Computed values

LaAu5Zn [I-4m2] was studied in r²SCAN, where its real part ε_1 of the complex permittivity for 633 nm light equals -8.6 and its imaginary part of the dielectric function at 633 nm equals 20.

Within r²SCAN, Sr5Mg2In [Pbam] is found to have a C11 of 32.3 GPa, a C12 of 5.9 GPa, a C13 of 10.8 GPa, a C22 of 35.1 GPa, a C23 of 14.8 GPa and a C33 of 38.3 GPa.

Within r²SCAN, Zr2Ir9Zn [P4/mmm] is found to have a mean Bader charge on zirconium atoms of 1.86 e, a mean Bader charge on iridium atoms of -0.49 e and a mean Bader charge on zinc atoms of 0.72 e.

Within r²SCAN, Ag5BrCl5 [C2/m] is found to have a minimum Ag–Cl interatomic distance of 2.57 Å and a minimum Ag–Br interatomic distance of 2.70 Å.

Co3Ga [P6_3/mmc] was studied in r²SCAN, where its spectral extent of optical hyperbolicity equals 0.00 eV and its mean imaginary part of the interband dielectric function from 800 to 2500 nm equals 39.

Within r2SCAN shifted to the HSE06 gap, BaSr2Y6O12 [P-6] is found to have a n(E ⊥ c) at 589 nm of 1.95 and a refractive index at 589 nm for light polarized along c of 1.96.

Within r²SCAN, FePd6Sb [P4/mmm] is found to have a minimum Fe–Pd interatomic distance of 2.72 Å, a distance between nearest palladium atoms of 2.72 Å and a minimum Pd–Sb interatomic distance of 2.80 Å.

Within r2SCAN+rVV10, LiEuBr4 [I4_1/a] is found to have a Br quadrupolar coupling constant C_Q (absolute value) of 72.8 MHz and a max. NQR freq. (Br) of 38.7 MHz.